According to DFT (r2SCAN), HfTiZnN (Cmcm) has an elastic Debye temperature of 485.6 K.

According to DFT (PBEsol), Ru3Rh2CoAl6 (Immm, #71) has an elastic Debye temperature of 567.5 K.

At the PET-OMAD-S (machine-learned potential) level, TaTiNb5V5 (P2/m, #10) shows an elastic Debye temperature of 219.3 K.

At the DFT (r2SCAN) level, SnPbTi2O6 (I4mm, #107) shows an elastic Debye temperature of 362.9 K.